First-principles data

[RPBE] tetragonal IrBaSi [P4/nmm, #129], (001) surface plane: adsorption energy of H by RPBE = -0.16 eV, adsorption energy of CO by RPBE = -1.07 eV, adsorption energy of H less that of CO by RPBE = 0.91 eV